Calculated properties

Compound & Space group & System & Method & Remark & Surface energy σ [J m-2] \\
\hline
Hf$_{4}$S (hafnium sulfide) & P2/c & (001) surface plane, slab thickness = 11.4 Å & DFT (LDA) & doubtful: it includes the strain energy of another functional's geometry & 2.16 \\
CaMgGe (calcium magnesium germanide) & P4/nmm & (100) surface plane, slab thickness = 13.1 Å & HSE12s & doubtful: it includes the strain energy of another functional's geometry & 0.93 \\
intermetallic NbNiCuAl(110) & F$\bar{4}$3m & slab thickness = 6.3 Å & DFT-HSE06 & doubtful: it includes the strain energy of another functional's geometry & 1.99 \\
L12 Ni$_{3}$Ge(311) & - & slab thickness = 4.3 Å & PET-OMat-S (machine-learned potential) & - & 1.84 \\